Simulation summary

| Crystal | Symmetry | Method | Remark | Result |
|---|---|---|---|---|
| orthorhombic LaGaOS2 | No. 29 | r²SCAN | signs depend on the cell's orientation | d15 0.6 pC/N; d24 3.4 pC/N; d31 0.9 pC/N; d32 1.2 pC/N; d33 -1.1 pC/N |
| tetragonal Zr2Ni2GaBi | No. 122 | r²SCAN | signs depend on the cell's orientation | d14 -1.3 pC/N; d36 -0.4 pC/N |
| tetragonal YAgSe2 | No. 113 | r²SCAN | signs depend on the cell's orientation | d14 0.8 pC/N; d36 -10.6 pC/N |
| rhombohedral BiInSe3 | No. 160 | r2SCAN+rVV10 and r2SCAN | signs depend on the cell's orientation | d15 -103 pC/N; d22 -52.9 pC/N; d31 -1.9 pC/N; d33 -6.6 pC/N |
| cubic TaMnIrAl | No. 216 | r²SCAN | signs depend on the cell's orientation | d14 -7.9 pC/N |
| tetragonal Cu2InBSe4 | No. 82 | r²SCAN | signs depend on the cell's orientation | d14 -3.9 pC/N; d15 -0.9 pC/N; d31 -1.1 pC/N; d36 -0.8 pC/N |
| orthorhombic LaSi3N5 | No. 19 | r²SCAN | signs depend on the cell's orientation | d14 4.8 pC/N; d25 3.7 pC/N; d36 2.2 pC/N |
| triclinic Ti3TeO8 | No. 1 | r²SCAN | signs depend on the cell's orientation | d21 4.7 pC/N; d22 7.1 pC/N; d23 4.2 pC/N; d24 -5.4 pC/N; d25 8.2 pC/N; d26 -6.8 pC/N |